First-principles data

r2SCAN+rVV10 with HSE06 band edges predicts that tellurium-site sulfur in zinc-blende CdTe (F-43m) (Δμ$_{i}$ = 0 for all elements, relative to the elemental phases) (remark: not checked against measurements) has a formation energy with Fermi level in mid gap of -0.31 eV and a most stable charge with Fermi level in mid gap of 0.00 e.

RPBE//r2SCAN+rVV10 gives the reaction Hf(dmae)2* + Hdmae(g) → Hf(dmae)3* + H* (on O) (dmae = 2-dimethylaminoethoxide) at a top Hf atom (originally bonded to 6 O) on unmodified (-111) face of monoclinic-phase HfO$_{2}$ (cell area 1.31 nm²) (remark: not checked against measurements; a state may be metastable; crowded by its periodic images) a reaction energy of the ligand's uptake of 1.25 eV.

RPBE predicts that a near-interface Si dangling bond backed by three C, SiO$_{2}$ on the polar faces of 4H-SiC, model 3 (0.6 Å into the 4H-SiC from interface 1, the Si face, (0001), of 4H-SiC against SiO2, total charge 0, reaction: Si• + HCl → Si-Cl + H) (remark: one path at one site in one model; the released atom ends up bonded, not free; not checked against measurements) has an energy of the initial state relative to the neutral dangling bond alone and HCl in the gas of 0.81 eV, an energy of the transition state relative to the neutral dangling bond alone and HCl in the gas of 1.37 eV and an energy of the final state relative to the neutral dangling bond alone and HCl in the gas of -1.21 eV.

DD-r2SCAN predicts that the hafnium–titanium complex ($\mathrm{Hf_{Al}}$–$\mathrm{Ti_{Al}}$) in 2H-AlN (lowest formation energy configuration for each q) (remark: the spin is unsure; not checked against measurements) has a transition level above valence band (0/-1) of 5.55 eV, a pressure coefficient of the transition level's height above the valence band (0/-1) of 14 meV/GPa and a pressure coefficient of the transition level's depth below the conduction band (0/-1) of 29 meV/GPa.

r2SCAN-D4/SMD//B3LYP-D4 predicts that H$_{2}$O$_{2}$/NH$_{3}$ oxidation of the Ge-H bond in the germanium cluster model Ge(GeH$_{3}$)$_{3}$-H, in water (3 extra explicit H2O, preassociated etchant at 1 mol/L, concerted oxidation) (remark: this method missed its lab check) has a Gibbs energy of the reactant complex relative to the separated reactants (25 °C) of 24.9 kJ/mol, a Gibbs energy of the transition state relative to the separated reactants (Ge-O forms, H-O forms, Ge-H breaks, O-O breaks and H transfer, 25 °C) of 86.4 kJ/mol and a Gibbs energy of the product complex relative to the separated reactants (25 °C) of -326.1 kJ/mol.

HSE06 gives silicon-site calcium in 4H-SiC (P6$_{3}$mc) (4H polytype, charge -1, spin 1/2, on the quasi-cubic site of Si, about Cs symmetry, nucleus: C with 4 Si at 1.87 to 1.90 Å, 2.73 Å from the atom with the most spin, mean of 2 alike) an isotropic ¹³C hyperfine coupling a of 16.5 MHz, an axial ¹³C hyperfine coupling b (A∥ = a + 2b) of 6.35 MHz, a net spin on the atom (in its Voronoi cell) of 0.055 electrons, a net s spin on the atom (in its PAW sphere) of 0.004 electrons and a net p spin on the atom (in its PAW sphere) of 0.033 electrons.

LAK on r2SCAN geometries gives an O atom (bonded to 4 Zn; 3.62 Å from the defect) at an O vacancy (charge 0; the missing O was bonded to 1 In, 1 Ga and 2 Zn; nearest metals Ga at 1.6 Å, In at 1.6 Å, Zn at 2.7 Å, Zn at 2.9 Å and Ga at 3.1 Å) in amorphous multicomponent oxide with In, Ga and Zn cations in a mole ratio of 1:1:2 (remark: such values missed their lab check; a learned potential made the glass) a quadrupole coupling C_Q of ¹⁷O of 3.02 MHz.

r²SCAN predicts that the cadmium–oxygen complex ($\mathrm{Cd_{Ga}}$–$\mathrm{O_{N}}$) in wurtzite GaN (P6$_{3}$mc) (charge state 0) has a Bader charge of Ga (mean over 2 atoms 4.1 Å from the defect's centre) of 1.62 e.

RPBE//rev-vdW-DF2 gives the reaction Ru(CO)5* → Ru(CO)4* + CO* on Ru(0001) precovered with 10.1 H per nm² (1.59 nm² cell) (remark: a ligand is bound by another atom than usual; an adsorbed state may be short-lived; it may split as it lands; the search may have missed a lower arrangement of the layer; the top lies below the separated reactants or products) an activation barrier from the adsorbed reactant of -0.16 eV.

r²SCAN gives NiSi$_{2}$ (Fm-3m) (C1 fluorite lattice, fully relaxed shear along [110] on the (001) plane) (remark: not checked against measurements; approximate; only a few wavevectors were tested) a true stress at the first instability (an elastic one) of 19.0 GPa and an engineering shear strain at the first instability of 31.2 %.

r2SCAN molecular dynamics gives the boron recoil atom in BN (F-43m) (PKA coordinated by 4 N, 184-atom supercell, 0 K, recoil direction [-1 0.15 0.55], 46° from the direction to a bonded neighbor, impact parameter 0.7 Å with the N atom 2.9 Å ahead, single trajectory, PKA energy 97.2 eV) a distance of the struck atom from its site (at 2.17 fs) of 0.89 Å, a distance of the struck atom from its site (at 3.01 fs) of 1.21 Å, a distance of the struck atom from its site (at 4.45 fs) of 1.76 Å, a distance of the struck atom from its site (at 7.01 fs) of 2.50 Å, a distance of the struck atom from its site (at 10.07 fs) of 2.82 Å and a distance of the struck atom from its site (at 15.35 fs) of 3.29 Å.

RPBE predicts that N diffusion along the coincidence interface of Mo(001) with TiN(001) (matched at 8:9 surface cells, rotated by 45°, TiN strained by -0.7% and -0.7%) (remark: the same calculation in r2SCAN missed its lab check; an idealized interface) has a migration barrier of the interstitial N (along [010]) of 1.07 eV and a migration barrier of the interstitial N (along [-100]) of 1.07 eV.

PBE0-D3(BJ)/SMD//B3LYP-D4 gives the aqueous reaction H3PO4 + GeH(OH)(SiH3)2 → H2O + P(O)(OH)2(OGeH(SiH3)2) (undissociated molecules at 1 mol/L in pure water, no explicit solvent) (remark: checked against only a few measurements) a Gibbs energy of reaction at 25 °C of -13.7 kJ/mol.

r2SCAN with HSE06 band edges predicts that zinc-site potassium in MgZn$_{7}$Se$_{8}$ (F-43m) (chemically ordered alloy, 4b position with a first shell of 4 Se at a mean radius of 2.47 Å, each μ fixed at its elemental-phase value) (remark: not converged with the cell's size; not checked against measurements) has a formation energy with Fermi level in mid gap of 1.16 eV and a most stable charge with Fermi level in mid gap of -1 e.

TASK on r2SCAN geometries predicts that Ge (Fd-3m) with Ti on 3.12% of the Ge sites (1.4×10²¹ cm⁻³) (periodic array of neutral dopants, at the undoped r2SCAN lattice, no spin-orbit coupling, conduction band edge taken at L) (remark: not checked against measurements) has a number of free carriers per dopant in the host's bands of 0.00.

r2SCAN ΔSCF on HSE06 geometries gives a Si atom (bonded to 1 O at 1.65 Å and 3 Si at 2.37 to 2.49 Å; 1.3 Å from the defect's centre; 0.4 Å into the Si from the Si/SiO2 interface at the channel's upper face) at an O vacancy (charge 0; 0.1 Å into the amorphous SiO2 from the Si/SiO2 interface at the channel's upper face) in a stack of Si(001)/SiO$_{2}$/Hf$_{0.5}$Zr$_{0.5}$O$_{2}$ stack (remark: atoms' shifts narrowly missed their lab check; one small model of the interface; the frozen core made Si's shifts 12% too large in test molecules) a core-level Si 2p binding-energy shift (relative to the same atom without the defect) of -0.64 eV.

r2SCAN + T-matrix and Boltzmann transport gives an interstitial copper atom in baddeleyite-type HfO$_{2}$ (q = +1, defect density 1×10²⁰ cm⁻³, without phonon-carrier scattering) (remark: this method missed its lab check on dopants that give free carriers; the defect's scattering is probably a little low; the host's anharmonic force constants fit less well than usual) a mean phonon-defect scattering rate (1.5 THz) of 68 ns⁻¹, a mean phonon-defect scattering rate (2 THz) of 6.9 ns⁻¹, a mean phonon-defect scattering rate (3 THz) of 30 ns⁻¹, a mean phonon-defect scattering rate (4 THz) of 50 ns⁻¹, a mean phonon-defect scattering rate (6 THz) of 78 ns⁻¹ and a mean phonon-defect scattering rate (8 THz) of 65 ns⁻¹.

harmonic transition-state theory on optB88-vdW//rev-vdW-DF2 gives the SiH$_{3}$CH$_{3}$* → CH$_{3}$* + SiH$_{3}$* step on Si-terminated tetragonal-phase WSi$_{2}$(112) at an Br pre-coverage of 6.4 nm⁻² (A = 1.24 nm²) (remark: the same calculation in rev-vdW-DF2 missed its lab check on clean surfaces' barriers; the surface itself rearranges; the layer has a lower arrangement that the search missed; the layer rearranges into a higher form than its reference, and a lower one may exist; only an estimate, as no saddle converged) a log10 of the forward rate constant in s⁻¹ (200 °C) of -14.8, a log10 of the forward rate constant in s⁻¹ (300 °C) of -10.5 and a log10 of the forward rate constant in s⁻¹ (400 °C) of -7.5.

r2SCAN+rVV10 gives Y/Mo co-substituted Pca2₁ HfO$_{2}$ (Y on 12.5% of cation sites, Mo on 6.25% of cation sites) (stress-free cell, one SQS of composition Hf$_{26}$Y$_{4}$Mo$_{2}$O$_{64}$, uniform +P to -P reversal, polar ↔ spacer layers) (remark: not checked against measurements) an energy of the reversed state relative to the start, with the dopants left in place of 8.5 meV per formula unit and a spontaneous polarization (half the charge switched along c) of 48.0 μC/cm².

r2SCAN+rVV10 gives the ligand transfer F* + SOCl2 → Cl* + SOFCl, which hands Cl to a top Mg atom (originally bonded to 5 F) on (110) facet of MgF$_{2}$ (cell area 1.58 nm²) (remark: this method missed its lab check on barriers; a lower path may exist) an activation barrier (from the adsorbed state) of 1.18 eV, a transition-state energy (relative to the separated reactants) of 0.03 eV and a reverse barrier (from the adsorbed products) of 0.08 eV.

PBEsol gives the band of the antisymmetric C-H stretch of CH2 bonded to two C (mixed with the antisymmetric C-H stretch of CH3 bonded to C; antisymmetric C-H stretch of CH2 bonded to C and Si; one mode per cell) at the reacting site after the step O-H* + Si(nPr)(OMe)3 → O-Si(nPr)(OMe)2* + MeOH on α-cristobalite SiO$_{2}$(101) slab bearing 4.9 single silanols (≡Si-OH) per square nanometer of surface (simulation cell of 1.6 nm²) (remark: such values missed their lab check in r2SCAN+rVV10; the product may have lower forms) a harmonic wavenumber of 2987 cm-1.

HSE06 ΔSCF gives an O atom (bonded to 1 Mg at 2.10 Å and 3 In at 2.10 to 2.23 Å; bonded to the added Mg; 2.4 Å into the bixbyite In2O3 from the interface) at Mg on In's site with added H (charge 0; 3.8 Å into the bixbyite In2O3 from the interface) in a stack of amorphous Al$_{2}$O$_{3}$ layer on a bixbyite-structured In$_{2}$O$_{3}$(001) substrate (remark: atoms' shifts narrowly missed their lab check; one small model of the interface) a core-level O 1s binding-energy shift (relative to the mean line inside the bixbyite In2O3 without the defect) of -0.28 eV.

HSE06 predicts that substitutional N on an O site near the amorphous Al$_{2}$O$_{3}$/amorphous InGaZn$_{4}$O$_{7}$ interface (0.0 Å into the amorphous Al2O3 from interface 1, at a site bonded to 2 Al + 2 Zn, Fermi level at the VBM of amorphous InGaZn4O7, against N2 molecules and O2 molecules) (remark: one site in one model; a lower electronic state wasn't relaxed; includes a wider rearrangement of the stack; not checked against measurements) has a formation energy (charge +3) of 1.01 eV.

rev-vdW-DF2 gives solid Sr(C13H23)2(thf) (C13H23 has SMILES C=C(C=C([CH2-])C(C)(C)C)C(C)(C)C) (molecular crystal, space group P-1, 4 formula units per primitive cell) a density of 1.165 g/cm³.